Relaxed structures from a DFT study of Se on P's site at the P core of the 90° Shockley partial in InP (F-43m)

They can include metastable forms and reference structures, such as a clean host or a free molecule. Learned potentials proposed many of the starting structures, and made any amorphous part.

The defect in the dipole's cell (In288P287Se, charge -1), relaxed in r2SCAN:
576
Lattice="20.4103 -20.5032 0.021 22.9027 20.5032 -0.0398 0 0 16.707" pbc="T T T"
P 11.409 -10.685 0.012
P 25.871 -10.649 0.005
In 21.084 -9.827 0.007
In 28.274 -9.816 0.005
P 21.127 -7.27 0.012
P 28.301 -7.264 0.024
In 8.951 -6.37 0.009
In 23.533 -6.403 0.016
In 30.693 -6.418 0.04
P 23.661 -3.85 0.021
P 30.784 -3.868 0.039
P 8.851 -3.814 0.01
P 16.477 -3.85 -0.001
In 18.922 -2.993 0.009
In 26.058 -2.961 0.021
P 19.343 -0.46 0.004
In 8.182 0.406 0.032
In 21.747 0.437 -0.005
P 22.067 2.984 0.007
P 29.313 2.967 0.031
P 14.997 3.104 -0.01
In 17.375 3.892 0.006
In 24.489 3.855 0.01
P 31.868 6.316 0.02
P 17.443 6.435 0.01
P 24.598 6.415 0.003
In 34.285 7.227 -0.025
In 19.834 7.276 0.002
In 27.019 7.266 0.006
P 12.649 9.791 -0.007
P 19.845 9.827 -0.001
P 27.051 9.829 -0.009
In 15.046 10.623 0.029
In 22.239 10.691 -0.013
In 29.473 10.678 -0.003
P 22.187 13.249 -0.029
P 29.441 13.243 -0.025
In 17.397 14.021 -0.016
In 24.59 14.105 -0.033
P 3.538 -0.44 0.057
P 26.373 -0.425 0.052
In 31.811 3.712 0.081
P 15.011 13.168 0.071
In 33.178 -3.054 0.232
In 14.535 0.591 0.204
P 33.909 -0.589 0.79
In 12.047 0.595 1.468
P 35.97 -0.63 1.693
P 12.749 -3.723 1.93
In 12.669 -6.303 2.028
P 29.941 -0.464 2.043
In 40.884 0.453 2.023
P 11.418 3.04 2.018
In 6.751 3.898 2.031
In 9.062 7.283 2.036
P 20.855 16.636 2.038
In 23.238 17.51 2.035
P 22.869 20.057 2.036
P 17.627 -17.505 2.07
In 20.034 -16.645 2.083
P 19.912 -14.092 2.087
P 27.08 -14.058 2.07
In 15.017 -13.275 2.087
In 22.317 -13.239 2.091
P 15.029 -10.694 2.088
P 22.285 -10.683 2.092
P 29.448 -10.679 2.087
In 31.858 -9.897 2.095
In 10.211 -9.771 2.104
In 17.456 -9.831 2.094
In 24.683 -9.816 2.098
P 31.846 -7.362 2.098
P 17.509 -7.264 2.104
P 24.719 -7.264 2.1
P 10.229 -7.182 2.096
In 19.934 -6.411 2.103
In 27.117 -6.407 2.105
P 20.078 -3.853 2.117
P 27.221 -3.856 2.096
P 5.226 -3.816 2.095
In 36.506 -3.132 2.067
In 22.499 -2.973 2.112
In 29.618 -3.005 2.114
In 7.648 -2.914 2.135
In 15.275 -2.934 2.066
P 15.893 -0.447 2.125
P 22.829 -0.427 2.13
In 4.786 0.432 2.123
In 18.266 0.416 2.122
In 25.236 0.468 2.12
P 4.389 2.978 2.065
P 18.503 2.972 2.094
P 25.675 3.003 2.111
In 35.52 3.71 2.051
In 20.897 3.845 2.101
In 28.135 3.85 2.116
In 13.782 3.938 2.055
P 35.496 6.311 2.054
P 21.005 6.404 2.092
P 28.225 6.416 2.105
P 13.838 6.473 2.088
In 30.672 7.223 2.111
In 16.246 7.254 2.097
In 23.406 7.276 2.092
P 16.25 9.798 2.109
P 23.438 9.837 2.079
P 30.704 9.812 2.084
In 18.64 10.654 2.089
In 25.848 10.7 2.078
P 18.595 13.204 2.078
P 25.814 13.261 2.061
In 20.978 14.082 2.063
In 28.23 14.127 2.066
In 34.227 -6.532 2.199
P 33.011 2.865 2.219
P 7.239 -0.375 2.251
P 34.16 -3.998 2.351
In 32.29 0.391 2.544
P 12.311 -0.421 3.858
In 37.104 0.428 3.912
P 39.587 -0.435 4.022
In 11.641 -2.887 4.09
In 1.15 0.437 4.142
In 28.814 0.423 4.113
P 14.917 2.968 4.129
P 36.848 2.969 4.112
P 7.87 3.107 4.143
In 39.285 3.838 4.108
In 10.261 3.94 4.117
P 10.253 6.482 4.127
In 34.3 7.229 4.149
P 29.51 13.314 4.148
In 24.582 14.092 4.148
P 24.449 16.647 4.128
In 19.647 17.528 4.104
P 21.229 -17.517 4.17
In 23.627 -16.658 4.179
P 16.273 -14.105 4.168
P 23.506 -14.104 4.179
In 18.693 -13.248 4.173
In 25.899 -13.249 4.176
P 11.416 -10.684 4.186
P 18.675 -10.688 4.177
P 25.853 -10.697 4.182
In 28.249 -9.868 4.179
In 13.828 -9.773 4.167
In 21.088 -9.831 4.181
P 21.138 -7.273 4.185
P 28.248 -7.329 4.188
P 13.856 -7.188 4.151
In 30.66 -6.588 4.191
In 16.305 -6.37 4.189
In 23.543 -6.399 4.186
In 9.03 -6.239 4.187
P 30.633 -4.07 4.175
P 37.714 -3.907 4.158
P 16.42 -3.808 4.202
P 23.683 -3.846 4.191
P 9.065 -3.632 4.195
In 3.947 -2.99 4.175
In 18.886 -2.973 4.202
In 26.088 -2.975 4.185
P 3.55 -0.447 4.17
P 26.415 -0.429 4.19
In 14.707 0.395 4.202
In 21.721 0.443 4.245
P 22.068 2.989 4.196
P 29.337 2.952 4.214
In 17.309 3.818 4.174
In 24.485 3.871 4.194
P 31.872 6.344 4.226
P 17.41 6.376 4.181
P 24.606 6.433 4.185
In 19.805 7.24 4.179
In 12.652 7.287 4.176
In 27.026 7.297 4.185
P 12.642 9.826 4.18
P 19.833 9.796 4.171
P 27.075 9.864 4.168
In 15.053 10.608 4.201
In 22.227 10.673 4.168
In 29.502 10.731 4.162
P 15.033 13.145 4.235
P 22.182 13.23 4.15
In 17.399 14.042 4.164
P 19.307 -0.438 4.272
In 31.837 3.758 4.304
In 32.925 -3.121 4.432
In 8.359 0.589 4.381
P 32.243 -0.638 5.062
In 10.84 0.588 5.657
P 30.205 -0.618 6.002
P 36.176 -0.501 6.054
In 40.829 0.434 6.118
P 17.601 -17.517 6.24
In 29.595 -3.106 6.247
In 36.519 -3.048 6.225
P 11.425 3.038 6.182
In 35.638 3.84 6.247
In 13.816 3.855 6.231
P 13.831 6.412 6.247
P 35.556 6.403 6.237
In 9.063 7.279 6.228
P 18.603 13.19 6.239
P 25.804 13.247 6.238
In 20.979 14.092 6.231
In 28.22 14.103 6.232
P 20.848 16.651 6.194
In 23.232 17.525 6.209
P 22.861 20.074 6.178
In 20.017 -16.66 6.255
P 19.902 -14.102 6.264
P 27.079 -14.063 6.279
In 15.069 -13.224 6.258
In 22.309 -13.248 6.268
P 15.052 -10.656 6.251
P 22.278 -10.689 6.272
P 29.449 -10.678 6.27
In 31.854 -9.876 6.294
In 10.215 -9.769 6.273
In 17.479 -9.815 6.264
In 24.676 -9.823 6.267
P 17.531 -7.255 6.262
P 24.71 -7.27 6.276
P 31.847 -7.337 6.303
P 10.229 -7.181 6.273
In 34.244 -6.54 6.335
In 19.955 -6.403 6.273
In 27.112 -6.435 6.275
In 12.669 -6.303 6.263
P 27.199 -3.884 6.287
P 5.205 -3.846 6.256
P 20.108 -3.849 6.274
P 12.736 -3.719 6.273
In 22.533 -2.973 6.285
In 7.615 -2.922 6.261
In 15.24 -2.917 6.314
P 6.993 -0.434 6.314
P 22.936 -0.434 6.3
In 4.627 0.427 6.294
In 18.089 0.43 6.346
In 25.346 0.463 6.305
P 4.379 2.985 6.255
P 18.474 2.973 6.274
P 25.68 3.009 6.285
In 20.879 3.842 6.278
In 6.752 3.889 6.259
In 28.124 3.857 6.274
P 20.995 6.402 6.272
P 28.227 6.42 6.273
In 16.232 7.229 6.269
In 23.398 7.272 6.271
In 30.659 7.268 6.289
P 16.25 9.775 6.279
P 23.433 9.831 6.259
P 30.698 9.842 6.259
In 18.64 10.64 6.256
In 25.844 10.688 6.257
P 34.206 -4.001 6.41
P 15.633 -0.378 6.435
P 33.222 2.936 6.386
In 33.885 0.455 6.685
P 10.569 -0.437 8.033
In 37.381 0.402 8.112
P 21.214 -17.519 8.348
In 13.843 -9.8 8.348
P 13.895 -7.23 8.327
P 37.723 -3.945 8.289
In 11.267 -2.905 8.263
P 39.767 -0.455 8.25
P 26.644 -0.425 8.309
In 1.111 0.429 8.344
In 29.14 0.433 8.29
P 36.882 2.933 8.314
P 7.927 2.983 8.325
P 29.392 2.981 8.332
P 14.993 3.107 8.346
In 10.287 3.895 8.281
In 39.291 3.851 8.304
P 10.249 6.443 8.31
In 12.651 7.248 8.335
In 34.306 7.251 8.331
P 12.646 9.791 8.347
P 27.052 9.827 8.349
In 22.236 10.696 8.345
P 29.44 13.246 8.331
P 22.185 13.253 8.327
In 17.405 14.012 8.322
In 24.589 14.109 8.325
P 24.458 16.664 8.302
In 19.659 17.493 8.289
In 23.611 -16.656 8.358
P 16.281 -14.091 8.35
P 23.508 -14.096 8.358
In 18.7 -13.237 8.356
In 25.891 -13.197 8.351
P 11.417 -10.666 8.366
P 18.678 -10.675 8.358
P 25.872 -10.647 8.357
In 21.092 -9.82 8.361
In 28.275 -9.815 8.354
P 21.144 -7.259 8.367
P 28.304 -7.26 8.365
In 8.95 -6.369 8.365
In 16.336 -6.396 8.356
In 23.553 -6.391 8.369
In 30.702 -6.427 8.377
P 30.799 -3.865 8.369
P 8.85 -3.813 8.366
P 16.486 -3.843 8.355
P 23.708 -3.832 8.377
In 3.967 -2.977 8.351
In 18.933 -2.986 8.37
In 26.118 -2.951 8.379
P 19.36 -0.452 8.368
P 3.536 -0.439 8.414
In 8.181 0.406 8.388
In 21.768 0.44 8.373
P 22.068 2.99 8.367
In 31.871 3.788 8.425
In 17.37 3.899 8.364
In 24.489 3.864 8.374
P 17.438 6.441 8.364
P 24.598 6.421 8.362
P 31.881 6.368 8.368
In 19.829 7.282 8.359
In 27.021 7.263 8.368
P 19.841 9.833 8.354
In 15.053 10.593 8.366
In 29.473 10.681 8.354
P 15.028 13.133 8.39
In 33.211 -3.092 8.556
In 14.527 0.596 8.564
P 34.001 -0.64 9.062
In 12.041 0.597 9.827
P 36.029 -0.658 10.012
P 12.75 -3.72 10.284
P 17.62 -17.507 10.426
In 20.029 -16.647 10.439
P 19.912 -14.091 10.442
P 27.078 -14.055 10.425
In 15.033 -13.262 10.441
In 22.318 -13.236 10.445
P 15.041 -10.682 10.442
P 22.291 -10.677 10.447
P 29.443 -10.673 10.442
In 17.467 -9.821 10.449
In 27.135 -6.396 10.447
In 12.671 -6.299 10.382
In 36.554 -3.163 10.389
In 15.276 -2.93 10.419
In 29.623 -2.917 10.388
P 22.964 -0.423 10.448
In 25.426 0.442 10.42
In 40.852 0.447 10.372
P 4.388 2.979 10.421
P 11.415 3.042 10.374
P 18.502 2.98 10.449
P 25.715 2.994 10.444
In 35.546 3.732 10.401
In 6.75 3.9 10.386
In 13.779 3.941 10.41
P 35.516 6.329 10.405
P 21.003 6.411 10.448
P 28.245 6.384 10.444
P 13.836 6.475 10.444
In 9.06 7.286 10.391
P 23.436 9.841 10.435
P 30.706 9.816 10.44
In 18.636 10.658 10.443
In 25.847 10.699 10.434
P 18.589 13.21 10.43
P 25.812 13.261 10.417
In 20.973 14.087 10.417
In 28.229 14.126 10.423
P 20.841 16.642 10.39
In 23.227 17.513 10.389
P 22.847 20.059 10.386
In 31.853 -9.899 10.45
In 10.214 -9.768 10.462
In 24.69 -9.808 10.45
P 31.847 -7.353 10.452
P 17.523 -7.255 10.458
P 24.735 -7.251 10.455
P 10.231 -7.179 10.451
In 34.262 -6.618 10.529
In 19.951 -6.4 10.458
P 5.223 -3.816 10.452
P 20.109 -3.841 10.467
P 27.261 -3.838 10.476
In 22.538 -2.96 10.463
In 7.645 -2.914 10.491
P 15.893 -0.443 10.478
P 30.123 -0.424 10.458
In 4.782 0.433 10.48
In 18.264 0.423 10.475
P 33.052 2.929 10.541
In 28.179 3.808 10.467
In 20.896 3.854 10.457
In 30.68 7.23 10.476
In 16.244 7.255 10.454
In 23.405 7.28 10.45
P 16.246 9.799 10.465
P 34.23 -4.102 10.613
P 7.236 -0.375 10.607
In 32.577 0.423 10.858
P 12.31 -0.421 12.213
In 37.06 0.401 12.3
In 11.64 -2.887 12.443
P 39.564 -0.438 12.379
P 21.226 -17.516 12.525
In 23.625 -16.656 12.533
P 16.271 -14.113 12.524
P 23.507 -14.1 12.533
In 18.69 -13.251 12.529
In 25.901 -13.241 12.531
P 11.421 -10.684 12.54
P 18.678 -10.689 12.531
P 25.857 -10.686 12.538
In 28.252 -9.854 12.536
In 13.831 -9.771 12.521
In 21.092 -9.828 12.536
P 21.15 -7.269 12.539
P 13.86 -7.186 12.503
In 16.309 -6.367 12.54
In 23.556 -6.39 12.543
In 9.029 -6.241 12.542
P 37.703 -3.907 12.527
P 23.711 -3.837 12.546
P 9.064 -3.633 12.549
In 3.939 -2.989 12.529
In 18.894 -2.968 12.543
P 3.537 -0.446 12.522
P 26.524 -0.418 12.543
In 1.133 0.435 12.494
In 21.771 0.436 12.545
P 14.917 2.97 12.482
P 22.085 2.987 12.535
P 36.833 2.952 12.474
P 7.869 3.108 12.497
In 17.307 3.825 12.529
In 39.269 3.825 12.467
In 10.259 3.943 12.472
In 24.509 3.853 12.535
P 17.407 6.384 12.541
P 24.616 6.418 12.528
P 10.252 6.485 12.481
In 19.803 7.246 12.535
In 34.305 7.228 12.505
In 12.65 7.289 12.53
In 27.038 7.276 12.526
P 12.64 9.83 12.535
P 19.828 9.803 12.528
P 27.079 9.848 12.515
In 22.223 10.677 12.523
In 29.503 10.726 12.52
P 22.174 13.235 12.506
P 29.509 13.31 12.503
In 17.4 14.045 12.522
In 24.576 14.094 12.502
P 24.439 16.65 12.482
In 19.636 17.529 12.463
P 28.244 -7.302 12.551
In 30.667 -6.638 12.562
Se 30.724 -3.973 12.59
P 16.427 -3.804 12.55
In 26.116 -2.943 12.568
P 19.343 -0.436 12.6
In 14.705 0.397 12.555
In 28.991 0.38 12.649
P 29.368 2.948 12.573
P 31.883 6.337 12.579
In 15.057 10.6 12.565
P 15.038 13.136 12.604
In 33.282 -2.998 12.674
In 8.359 0.59 12.735
In 31.856 3.744 12.664
P 32.553 -0.688 13.076
In 10.84 0.59 14.011
P 36.231 -0.501 14.501
In 40.807 0.428 14.48
P 11.426 3.039 14.534
P 22.846 20.075 14.534
P 17.593 -17.52 14.598
In 20.01 -16.663 14.609
P 19.901 -14.103 14.619
P 27.08 -14.06 14.632
In 15.058 -13.236 14.611
In 22.309 -13.247 14.622
P 15.047 -10.666 14.604
P 22.281 -10.687 14.626
P 29.45 -10.671 14.624
In 10.214 -9.774 14.627
In 17.473 -9.821 14.616
In 24.679 -9.814 14.624
P 17.526 -7.261 14.613
P 24.721 -7.259 14.635
P 10.229 -7.185 14.626
In 19.95 -6.407 14.622
In 12.668 -6.305 14.616
P 20.098 -3.854 14.619
P 5.203 -3.847 14.606
P 12.737 -3.721 14.624
In 22.521 -2.976 14.626
In 36.533 -3.046 14.624
In 7.613 -2.922 14.613
P 22.919 -0.439 14.627
In 4.625 0.427 14.643
In 25.331 0.452 14.62
P 4.379 2.985 14.607
P 18.48 2.971 14.62
P 25.69 2.999 14.631
In 20.888 3.834 14.618
In 35.602 3.811 14.61
In 6.752 3.892 14.612
In 13.817 3.856 14.585
In 28.142 3.85 14.638
P 13.833 6.413 14.599
P 21 6.396 14.619
P 28.228 6.417 14.624
P 35.547 6.382 14.594
In 16.231 7.236 14.631
In 30.665 7.249 14.646
In 9.064 7.284 14.581
In 23.405 7.262 14.614
P 23.434 9.824 14.607
P 30.701 9.829 14.614
In 18.637 10.645 14.615
In 25.846 10.681 14.602
P 18.595 13.196 14.604
P 25.803 13.242 14.587
In 20.972 14.096 14.59
In 28.218 14.102 14.585
P 20.834 16.654 14.557
In 23.221 17.525 14.565
In 31.856 -9.872 14.651
P 31.856 -7.326 14.674
In 34.255 -6.521 14.701
In 27.121 -6.406 14.655
P 27.238 -3.858 14.654
In 15.243 -2.917 14.661
P 6.991 -0.434 14.666
P 30.178 -0.413 14.731
In 18.105 0.426 14.675
P 16.246 9.784 14.651
P 34.209 -3.992 14.796
In 29.553 -2.822 14.78
P 15.644 -0.38 14.779
P 33.196 2.886 14.752
In 33.848 0.371 14.944
P 10.57 -0.437 16.384
In 37.392 0.415 16.534
In 11.268 -2.906 16.614
P 39.775 -0.453 16.635
In 28.798 0.424 16.634
In 10.288 3.896 16.634
P 21.215 -17.52 16.699
In 23.611 -16.657 16.71
P 16.276 -14.091 16.705
P 23.508 -14.097 16.71
In 18.695 -13.24 16.709
In 25.891 -13.198 16.705
P 18.67 -10.68 16.711
In 13.833 -9.812 16.699
P 13.889 -7.24 16.68
In 16.328 -6.403 16.706
P 37.715 -3.939 16.693
In 3.967 -2.978 16.701
In 1.113 0.428 16.692
P 36.874 2.94 16.681
P 7.929 2.983 16.677
In 39.283 3.853 16.662
P 10.251 6.444 16.661
In 12.654 7.248 16.686
P 24.459 16.662 16.651
In 19.653 17.496 16.662
